We ran HSE06+BSE on α-KBH$_4$ in #216 and found that its binding energy of the first direct exciton is 1.540 eV, its photon energy of the first optically allowed exciton resonance is 6.311 eV and its BSE refractive index at 589 nm is 1.684. Experiment gives it a refractive index of 1.494 (cubic, at 589 nm).